First-principles data

Crystal  Symmetry  Functional  Remark  Calculated band gap [eV]  experiment
Ba24Ge7WO40  I-4m2, tetragonal  r²SCANh  -  1.2  -
Pb16Zn4Ti4Nb7SbO48  Cm, monoclinic  r²SCAN  -  1.7  -
ordered Sn0.25Ge0.5Si0.25  I-42d, tetragonal  DD-r²SCANH with spin-orbit coupling  -  0.8  -
cubic perovskite barium thorium oxide  -  HSE  -  4.6  -
Ca7PbCu16S16  P-3m1, trigonal  r²SCANh  -  2.3  -
HfWRe  Imma, orthorhombic  r²SCAN  -  0.0  -
Sc7In3N2  I4/mmm  HSE  -  0.0  -
HoCrB4  Pbam  HSE  4f levels left out  0.0  -
Ca3Pd4As4  Pmmm  r²SCAN  -  0.0  -
X1-gadolinium orthosilicate  -  HSE  -  6.5  band gap = 5.95 eV (monoclinic, single crystal)
LaSnO  P4/nmm, tetragonal  rev-vdW-DF2  -  0.0  -
arsenious oxide  P21, monoclinic  r²SCAN+rVV10  -  3.5  As2O3 (phase not stated): band gap = 4.0 eV (approximate value)
ZnGeTeO6  P321, trigonal  DD-r²SCANH with spin-orbit coupling  -  4.9  -
manganomanganic oxide  I41/amd, tetragonal  HSE  -  2.9  -
Gd3FeO6  Cmc21  HSE  -  4.3  -
TiFePt2  I4/mmm, tetragonal  r²SCAN  -  0.0  -
YMoN2  C2/m, monoclinic  HSE  -  0.0  -
Sr3Fe2O5  Immm, orthorhombic  HSE  -  2.1  -
Al2SnO5  Cmcm, orthorhombic  PBE0  -  5.9  -
SrSnSb2  R-3m, rhombohedral  r²SCAN+rVV10  -  0.0  -
beta-trilithium antimonide  -  r²SCAN  -  1.1  band gap = 1.25 eV (β)
silver tantalate  R-3c, rhombohedral  HSE  -  3.4  -
BeAl2SiP4  I-42m, tetragonal  HSE  -  2.0  -
NaGeSbO5  C2/c, monoclinic  HSE  -  4.2  -
Sc3Te2S2  R-3m  r²SCAN+rVV10  -  0.0  -
La2Pt2O7  Fd-3m, cubic  HSE  -  2.5  -
TiMnGe  P-62m  r²SCAN  -  0.0  -
Ca6ZrO8  Fm-3m, cubic  r²SCAN0  -  6.9  -
K2(SH)I  P21/m, monoclinic  G0W0 with spin-orbit coupling  -  6.1  -
PbZrO4  I41/a, tetragonal  an optimally tuned hybrid with spin-orbit coupling  -  3.1  -
ScGa7Al8As8P8  P1, triclinic  r²SCANh  -  2.2  -
TaTe2Cl6  P-1, triclinic  HSE  -  1.3  -